Calculated properties

1. orthorhombic Mg3Cs2SiAs4 [C222, #21]: PET-OMat-S (machine-learned potential) B_0 23 GPa
2. cubic Hf-Zr-Co compound HfZrCo4 [F-43m, #216]: DFT-PBEsol B_0 214 GPa
3. trigonal Ca-Sc-Cu-Ga compound CaScCu2Ga2 [P-3m1, #164]: DFT-HSE06 B_0 65 GPa
4. trigonal Gd3As2Bi [P-3m1, #164]: DFT-r2SCAN B_0 70 GPa
5. orthorhombic Ti-Pd compound TiPd5 [Cmmm, #65]: EAM (force field) B_0 156 GPa
6. tetragonal Nb4SiGe3Se4 [I-42m, #121]: rVV10 B_0 59 GPa
7. hexagonal Al3N2As [P63mc, #186]: DFT-PBEsol B_0 121 GPa
8. orthorhombic cesium palladium oxide Cs2PdO2 [Cmc21, #36]: MACE-MPA-0 (machine-learned potential) B_0 49 GPa
9. monoclinic Hg3SSe2 [Cc, #9]: BEEF-vdW B_0 39 GPa
10. monoclinic Al2Ga2As3Sb [C2, #5]: DFT-PBEsol B_0 65 GPa
11. tetragonal TiPb2SiO6 [P4/mmm, #123]: DFT-PBEsol B_0 197 GPa
12. tetragonal tantalum germanide Ta2Ge [I4/mcm, #140]: PET-OMAD-S (machine-learned potential) B_0 196 GPa